Simulation summary

low quartz SiO2(10-10) with 7.6 vicinal silanols per square nanometre, etch step (*O)SiF3 + HF(g) + H2O(g) → *OH + H2O(g) + SiF4(g) (HF breaking the last Si-O back bond, with H2O as the proton's relay; once the site has reacted with 2 HF), 1.31 nm² surface cell
functional: HSE06-D3(BJ)//r²SCAN+rVV10
remark: not checked against measurements
ΔE_ads of the co-adsorbed reactant pair (negative if favorable): -1.26 eV
reaction energy ΔE_r (free reactants → free products): -0.16 eV
rxn energy (sep. reactants → sep. products, best site found): -0.24 eV
reaction energy from separated reactants to adsorbed products: -0.70 eV
combined desorption energy of the two volatile products: 0.54 eV